First-principles data

Ga7Li2 (#160) by a fit to the RPA's screening (on r2SCAN's bands) → inverse range of the screening 1.16 Å⁻¹
Y2CTe (#194) by HSE → free path beyond which half of the heat is carried at 300 K by the Boltzmann equation in HSE06 16.0 nm, share of the heat-carrying phonons' scattering that is by four-phonon collisions at 300 K by the Boltzmann equation in HSE06 6.7 %, rise in the lattice thermal conductivity in HSE06 at 300 K with one isotope of each element 1.8 %